Calculated properties

Sn substituting for Si (site 4 of 5) in Ge2Si5C (Cm) (1 in 30) was studied in DFT-r2SCAN, where its average DOS within approximately ±0.4 eV of the Fermi level equals 0.057 states/eV per atom.

Within DFT-HSE06, a neutral tantalum-on-niobium antisite (TaNb) (next to 3 Nb and 5 Ta) in monoclinic Nb₈Ta₃ (C2/m, No. 12) (33-atom supercell) is found to have an average DOS within approximately ±0.4 eV of the Fermi level of 1.175 states/eV per atom.

Within DFT-PBEsol, lanthanum-site hafnium (HfLa) (next to 2 As, 1 P and 3 Se) in rhombohedral La₈As₃PSe₄ (R-3m, No. 166) (1-in-16 replacement) is found to have an average DOS within approximately ±0.4 eV of the Fermi level of 0.440 states/eV per atom.

Within DFT-PBEsol, monoclinic AuAg₃Pd₄V₄ (C2, No. 5) (remark: doubtful) is found to have an average DOS within approximately ±0.4 eV of the Fermi level of 0.826 states/eV per atom, a largest single-site spin moment (m_max) of 0.858 μ_B and an alloy formation enthalpy from the C2/c parent compounds VPdAu and VPdAg of -4.224 meV/atom.

Within DFT-r2SCAN, monoclinic Al₆Fe₅ (C2/m, No. 12) (remark: doubtful: it relaxed to a cell whose proportions differ from the given one's by over 8%) is found to have an average DOS within approximately ±0.4 eV of the Fermi level of 0.467 states/eV per atom, a spin polarization ratio near the Fermi energy of -29.14 % and a largest single-site spin moment (m_max) of 2.389 μ_B.

Within HSEsol, Zr3GaO (Cmcm) is found to have an average DOS within approximately ±0.4 eV of the Fermi level of 0.412 states/eV per atom.

monoclinic Hf₁₅B₃CN₁₁ (Cm, No. 8) was studied in SG4, where its average DOS within approximately ±0.4 eV of the Fermi level equals 0.234 states/eV per atom.

tetragonal AuNb₂Ta₃ (P4/mmm, No. 123) was studied in vdW-DF-cx, where its average DOS within approximately ±0.4 eV of the Fermi level equals 0.980 states/eV per atom.

Carbon-site phosphorus (PC) in hexagonal TiZr₂C (P-6m2, No. 187) (1-in-8 replacement) was studied in DFT-r2SCAN (remark: doubtful: the average over energy may be far from the value at the Fermi level itself, and can even change the other way), where its average DOS within approximately ±0.4 eV of the Fermi level equals 0.793 states/eV per atom.

Pt3TaTeSe7 (Pm) was studied in vdW-DF3-opt2, where its average DOS within approximately ±0.4 eV of the Fermi level equals 0.376 states/eV per atom.

Lanthanum-site hafnium (HfLa) (site 2 of 2) in monoclinic La₆P₅S (C2/m, No. 12) (1-in-18 replacement) was studied in DFT-PBEsol (remark: doubtful), where its average DOS within approximately ±0.4 eV of the Fermi level equals 0.249 states/eV per atom.

A neutral gold-on-titanium antisite (AuTi) in tetragonal Zn₃Au₄Ti (P4/mmm, No. 123) (32-atom supercell) was studied in DFT-HSE06, where its average DOS within approximately ±0.4 eV of the Fermi level equals 0.368 states/eV per atom.